Simulation summary

According to r2SCAN shifted to the HSE06 gap, LuOsH5 in Cmcm has a calculated absorption onset energy minus bandgap of 0.06 eV, a direct optical absorption onset E_onset at 10 μm⁻¹ of 2.70 eV, an α_direct at λ = 589 nm of 0.00 per μm and a η_max of an ideal 0.5 μm thick solar cell (direct transitions only) of 9.2 %.
According to r2SCAN+rVV10, Cs2Ag2Se3 in C2/c has an average Bader volume of Cs of 37.3 Å3, an average Bader volume of Ag of 24.1 Å3 and an average Bader volume of Se of 31.7 Å3.
According to r2SCAN meta-GGA, Al5AuPtBa in Imm2, no. 44 has a V/N of 20 Å³ per atom.
According to r2SCAN meta-GGA, La3Pt6Ga2 in Im-3m has a density of states at the Fermi level with spin-orbit coupling of 0.61 per eV per atom.
According to r2SCAN+rVV10, MnCoRb2S4 in Fddd, no. 70 has a spin polarisation at the Fermi level of -100 %.
According to r2SCAN meta-GGA, Pt2Pd2Ca2As3 in I-4m2, no. 119 has a density of states at the Fermi level with spin-orbit coupling of 0.36 per eV per atom.
According to r2SCAN meta-GGA, V3W2Ru in P4/mmm has a mean imaginary dielectric constant ε₂ due to interband transitions at wavelengths of 800 to 2500 nm of 42.
At the r2SCAN meta-GGA level, Pd4Sr4Si in P42/n, no. 86 shows a DOS(E_F) of 0.45 per eV per atom.
At the r2SCAN meta-GGA level, PuKN2 in R-3m, no. 166 shows a number of 2p electrons per nitrogen atom in filled states of 3.8 and a barycentre of the filled part of the N 2p band referenced to the Fermi energy of -2.66 eV.
At the r2SCAN with spin–orbit coupling level, SbSF in Pnma, no. 62 shows a valence-band spin-splitting energy of 0.00 meV, a linear-in-k valence-band spin-splitting parameter of 0.00 eV Å, a conduction-band spin splitting Δ_c of 0.00 meV and a conduction-band spin-splitting constant α of 0.00 eV Å.
According to HSE06 hybrid DFT, SrTe3S6 in Cmc21 has a calculated minimum direct energy gap of 1.33 eV, a calculated band gap with SOC of 1.00 eV and a calculated direct gap E_g,dir with spin-orbit coupling included of 1.23 eV.
At the r2SCAN meta-GGA level, Ni3VSe4 in P-43m shows a calculated band gap E_g of 0.0 eV.
At the r2SCAN+U level, VSb3P6O24 in R3, no. 146 shows a V/N of 13 Å³ per atom.
According to r2SCAN meta-GGA, Au3Nb in P4/mmm, no. 123 has a spectral width of the indefinite-permittivity range of 0.00 eV and a mean imaginary dielectric constant ε₂ due to interband transitions at wavelengths of 800 to 2500 nm of 41.
According to r2SCAN meta-GGA, ZrPd2Al5 in I4/mmm has a real part of the dielectric function at 633 nm of 5.1 and an imaginary part of the dielectric function at 633 nm of 28.
According to r2SCAN meta-GGA, K2ZnGeF6 in R-3 has a density-of-states mass of conduction electrons of 0.85 m_0, a N_C (300 K) of 2e+19 cm⁻³, a spacing of the two lowest CBs of 1.59 eV, an effective mass of holes of 1.1 m_0, a hole DOS effective mass of 3.4 m_0 and a N_V (300 K) of 1.6e+20 cm⁻³.
According to r2SCAN meta-GGA, Mg2LaSi2 in I4/mmm, no. 139 (remark: metallic, and in good metals electrons carry most of the heat) has an electron thermal conductivity k_e at 300 K (WF law) of 33 W/m·K, a bulk/shear modulus ratio of 1.48, a v_l of 5.93 km s⁻¹, a shear sound velocity of 3.54 km s⁻¹, an average sound velocity of 3.92 km s⁻¹, a characteristic Debye temperature Θ of 419 K and a minimum lattice thermal conductivity κ_min of 0.93 W/m·K.
At the r2SCAN+rVV10 level, Sr2RhIr in Cm shows a ρλ along the worst axis of 139 ×10⁻¹⁶ Ω m².
At the r2SCAN+U level, ZnGe2VO6 in P21/c, no. 14 shows a minimum germanium–oxygen bond distance d_min of 1.72 Å, a minimum zinc–oxygen bond distance d_min of 1.96 Å and a minimum vanadium–oxygen bond distance d_min of 2.10 Å.
According to r2SCAN meta-GGA, Fe2Ge3 in P-4c2, no. 116 has a hydrostatic pressure coefficient of the energy gap of 25.6 meV/GPa, a calculated derivative of the band gap with respect to ln V of -2.77 eV, a calculated change in the smallest direct energy gap per unit volumetric strain of -2.45 eV, a fractional change in magnetic moment per fractional change in volume of 2.84 and a modulus of hydrostatic compression of 108 GPa.
At the r2SCAN+U level, CoIrO4 in Cmmm shows a DOS(E_F) of 0.25 per eV per atom.
At the r2SCAN+rVV10 level, Cu3Rb2CsAs2 in R-3m, no. 166 shows a splitting of the top two valence bands of 0.00 eV.
At the r2SCAN meta-GGA level, CuCo3La3 in Cmcm, no. 63 shows an average La Bader charge of 1.08 e, an average Co Bader charge of -0.85 e and an average Cu Bader charge of -0.68 e.
According to r2SCAN+rVV10, YLa2Sb3 in Immm, no. 71 has a shear elastic modulus of 35.0 GPa, a Young's modulus of 87.9 GPa, a transverse contraction ratio of 0.25, a crystallographic density D_x of 6.13 g/cm³, a modulus of hydrostatic compression of 59.6 GPa and a Ranganathan–Ostoja-Starzewski anisotropy index of 1.4.
At the r2SCAN meta-GGA level, Co3Mg2P in P63/mmc, no. 194 shows a ρλ along the worst axis of 26.9 ×10⁻¹⁶ Ω m².
According to r2SCAN meta-GGA, LiAgSiF6 in P-31c has an effective mass of electrons of 0.66 m_0.
At the r2SCAN meta-GGA level, Zn4CoY5 in P4/mmm, no. 123 shows an Y 4d projected DOS at the Fermi level (states/eV per Y atom) of 1.05, a Co 3d projected DOS at the Fermi level (states/eV per Co atom) of 0.21 and a Zn 3d projected DOS at the Fermi level (states/eV per Zn atom) of 0.019.
At the r2SCAN meta-GGA level, Cu4NiYb in F-43m, no. 216 shows a perceptual lightness L* of 87, a color coordinate a* of -5, a CIELAB b* (+ yellow, − blue) of 15 and a CIE 1976 a,b chroma of 15.
According to r2SCAN meta-GGA, Sc2CaSe4 in Cmcm, no. 63 has an energy above the convex hull of 26 meV per atom, an atomization energy per atom of 4.94 eV/atom and a crystallographic density D_x of 4.44 g/cm³.
At the r2SCAN meta-GGA level, IrLaGeSi in Cmcm, no. 63 shows a calculated band gap E_g of 0.0 eV.
At the HSE06 hybrid DFT level, VS2H in P21/m, no. 11 shows a calculated minimum direct energy gap of 1.68 eV.
At the r2SCAN+rVV10 shifted to the HSE06 gap level, Zr2I3Cl3 in Amm2, no. 38 shows a n_∞ of 3.04, an electronic dielectric constant of 9.22, an optical anisotropy Δn in the long-wavelength limit of 2.239, an optical anisotropy Δn (589 nm) of 1.625, a direct optical absorption onset E_onset at 1 μm⁻¹ of 0.92 eV and a calculated absorption onset energy minus bandgap of 0.11 eV.